reaction Ni(iPr-dad)2(g) + 10 CH3CH(CH3)OH(g) → Ni(s) + 10 CH3C(CH3)O(g) + 4 HCN(g) + 12 CH4(g), iPr-dad: 1,4-diisopropyl-1,4-diazabutadiene by rev-vdW-DF2 (remark: this method missed its lab check, putting depositions too far uphill) → reaction energy (electronic) 4.43 eV, ΔrG at 200 °C, pi = 1 bar for every gas -9.06 eV, ΔrG at 300 °C, pi = 1 bar for every gas -11.50 eV, ΔrG at 400 °C, pi = 1 bar for every gas -13.92 eV
added Zr atom in a-Ru72B28, inserted into the largest voids, then relaxed, average over sites by RPBE on r²SCAN geometries (remark: not checked against measurements; a learned potential made the glass) → heat of solution relative to bulk Zr -0.81 eV
aqueous cleavage of the Si-C bond of Si(OH)2-CH2 in the ring Si(OH)2CH2(SiH2CH2) (a cluster model of SiC or SiCO) by HF2⁻, associative pathway, 3 additional explicit waters, etchant concentration 1 mol/L by PBE0-D3(BJ)/SMD//B3LYP-D4 (remark: this method missed its lab check) → Gibbs energy of activation at 25 °C taken as the largest increase from the reactants or any preceding minimum 80.2 kJ/mol, base-10 logarithm of the per-bond Eyring rate in s⁻¹ at 25 °C and an etchant concentration of 1 mol L⁻¹ -1.3
single palladium adatom on a bare RuAl(110) surface by RPBE (remark: the same calculation in r2SCAN+rVV10 missed its lab check on barriers) → surface migration energy by the hopping mechanism, easiest direction 0.422 eV
bilayer of BiTeBr (Te-Bi-Br from the bottom) on BiTeBr (Br-Bi-Te from the bottom) in AcB CaB stacking, stacking listed bottom to top, anions in uppercase by optB86b-vdW (remark: not checked against measurements) → electrostatic potential jump from the vacuum below to the vacuum above -44.4 mV, rigid-layer shear (C) mode frequency 14.0 cm^-1, layer-breathing mode (LBM) frequency for rigid layers 23.4 cm^-1, ΔV (electrostatic potential averaged over atomic sites, top layer − bottom layer) -45.2 mV
ordered AlSb0.75As0.25 [P-43m], interstitial C, alloy with ordered site occupancies by G₀W₀@r²SCAN + r²SCAN+rVV10 relaxation energies (remark: a lower state may be missing; spin-orbit coupling matters here, and is left out; a charge may not be stable; not converged with the cell's size; not checked against measurements) → (-/0) thermodynamic transition level above the valence band edge 1.14 eV, (2-/-) thermodynamic transition level above the valence band edge 1.24 eV
adsorbate-free Pt(111), reaction TiCl4 → TiCl3* + Cl* (dissociative adsorption), 1.07 nm² surface cell by RPBE//r²SCAN+rVV10 (remark: r2SCAN+rVV10 missed its lab check on barriers; its electronic state is in doubt) → forward reaction barrier from the adsorbed state 0.23 eV, apparent barrier referenced to separated reactants 0.59 eV, Ea,rev 0.12 eV, overall activation energy, largest rise from any state to a later one 0.59 eV
TiO2 (anatase, clean (101) surface), reaction Ti(OiPr)4 → Ti(OiPr)3* + OiPr* (dissociative adsorption), 1.16 nm² surface cell by rev-vdW-DF2//r²SCAN+rVV10 (remark: r2SCAN+rVV10 missed its lab check on barriers; a higher saddle may lie on the way; crowded by its periodic images; the saddle covers only a later part of the step) → forward reaction barrier from the adsorbed state 0.08 eV, apparent barrier referenced to separated reactants -2.00 eV, overall activation energy, largest rise from any state to a later one 0.08 eV
GaN, P–Ca complex (P_N–Ca_Ga), overall spin moment 1 μB when the defect charge is 0, 0 μB when it is -1 by HISS (remark: the pair isn't bound at some charges; from an extrapolated curve; such barriers missed their lab check, and real ones can be far lower) → classical barrier to hole trapping by the defect in charge state -1, from configuration-coordinate curves 0.40 eV
CF2(ads) on clean Au(111), molecular adsorption, coverage 0.86 nm⁻² by r²SCAN+rVV10 (remark: the real surface's reconstruction is left out) → surface preparation energy (distortion to the adsorption geometry) 0.24 eV, adsorbate deformation energy 0.04 eV, interaction energy of adsorbate and substrate frozen in their adsorbed geometries -1.69 eV, change in nonlocal dispersion energy on adsorption -0.23 eV, ΔZPE_ads 0.07 eV, largest harmonic wavenumber of the adsorbed species 1070 cm^-1
wurtzite GaN with In on 16.7% of the cation sites, (0001) film at +3% biaxial strain, one quasi-random Ga40In8N48 cell, uniform polarization reversal through the layered hexagonal structure by r²SCAN+rVV10 → mean anion displacement relative to the cations 1.188 angstrom, effective charge of an anion over its travel -3.08 e
reaction Al(CH3)2Cl* → Al(CH3)Cl* + CH3* on Al-terminated γ-TiAl(110) precovered with 6.6 I per nm², surface cell area 1.37 nm² by rev-vdW-DF2 (remark: this method missed its lab check on clean surfaces' barriers; the surface itself rearranges; the layer rearranges into a higher form than its reference, and a lower one may exist; an adsorbed state may be short-lived; the saddle has no imaginary mode on a rigid slab; may include a further rebuilding of the surface) → activation energy (Ea) relative to the adsorbed reactant state 1.98 eV
protolytic elimination of HCl from WO(CH3O)2Cl2 + CH3OH to form WO(CH3O)3Cl in the gas phase by ωB97X-D3(BJ) → reacting W-Cl bond length in reactant 1 2.32 angstrom, W–Cl Mayer bond order in the first reactant (reacting bond) 0.98, W partial charge in the first reactant (Hirshfeld scheme) 0.77 e, bond distance d(H–O) (reactant 2, reacting bond) 0.96 angstrom, Mayer bond order (MBO) of the reactive H–O bond in the second reactant 0.98
m-HfO2, vacancy–Si complex (V_O–Si_Hf), O site surrounded by 3 Hf atoms averaging 2.08 Å away, m_tot(q = +2) = 0 μB, m_tot(q = +1) = 1 μB by DD-r²SCAN + one-dimensional multiphonon theory with HSE06 coupling (remark: one charge is never the lowest (negative U); from an extrapolated curve; other routes probably dominate; such values missed their lab check badly, and real capture can be far faster) → direct non-radiative multiphonon capture cross-section for electrons at 300 K, defect initially in charge state +2 6.1e-16 cm²
clean (111) surface of aluminum, Si atom (in Cl2HSi; bonded to H and 2 Cl, and to Al of the surface) of reacted SiHCl3 (split into Cl2HSi (on Al) and Cl (on Al)), surface coverage 0.91 nm⁻² by r²SCAN+rVV10 (remark: other products may be lower) → d_Si-H 1.48 angstrom, length of the shortest silicon–chlorine bond 2.08 angstrom, maximum Si–Cl bond length 2.19 angstrom, Si–Al bond length to the surface 2.49 angstrom, height above the topmost non-hydrogen atom of the adsorbate-free surface 2.6 angstrom
a-LaAlO3, reaction Al-O + H2 → Al-H + H-O of one molecule with one Al-O bond, 3-bond average, typical sites by r²SCAN on r²SCAN+rVV10 geometries (remark: barely checked against measurements; a learned potential made the glass; probably about 0.2 eV too low, to judge by coupled cluster on molecules; the search is unsure in glasses with a metal; many such bonds gave no path; at some sites the attacked bond doesn't fully break) → TS energy (relative to the isolated molecule and bare glass) 2.37 eV